Within rev-vdW-DF2, a 5-atom Mn cluster on bare β-Si3N4(0001) (lowest form found, unreacted with the surface) (remark: the same calculation in r2SCAN+rVV10 missed its lab check; an atom lies within the surface; the surface is metastable, as it has a lower form) is found to have an energy to detach one atom as an isolated adatom of -0.65 eV.
a 3-atom Mn cluster on bare GaAs(110) (lowest form found, unreacted with the surface) was studied in DFT (PBEsol) (remark: the same calculation in r2SCAN+rVV10 missed its lab check; an atom lies within the surface; includes a change of depth between the clusters; rests on an intact structure that is metastable against reacting with the surface), where its energy to detach one atom as an isolated adatom equals 0.46 eV.
a cluster of 5 antimony atoms on the tungsten (110) surface with half a monolayer of oxygen ordered (2×1) in threefold hollow sites (most stable structure located, not reacted with the substrate) was studied in r2SCAN+rVV10 (remark: this method missed its lab check; a larger cell may hold a lower, longer shape; the flat form isn't level), where its energy to detach one atom as an isolated adatom equals -0.12 eV.